With MACE-MPA-0 (machine-learned potential), we obtain for tetragonal Ni1 O2 Rb2 in I4/mmm, No. 139 a shear modulus (Hill average) of 15.99 GPa, a Young's modulus (Hill average) of 40.09 GPa, an elastic constant C11 of 35.08 GPa, an elastic constant C12 of 14.42 GPa, an elastic constant C13 of 17.17 GPa and an elastic constant C33 of 103.2 GPa. With GGA-PBE, we obtain for tetragonal Ag2 Na1 S4 Sb1 in I-42m, No. 121 (at 6 GPa) a volume of 20.9 Å³/atom. Calculations on orthorhombic As4 Ga1 In3 in Pmm2, No. 25 ((001) biaxial strain, ε = +2%) with SevenNet-0 (machine-learned potential) yield a volume of 28.6 Å³/atom. Experiment gives Sn3N4 (γ, spinel, Fd-3m) a density of 7.42 g/cm³. Calculations on beta-Sn3N4 in P6_3/m, No. 176 with LDA (remark: doubtful) yield a density of 6.027 g/cm³.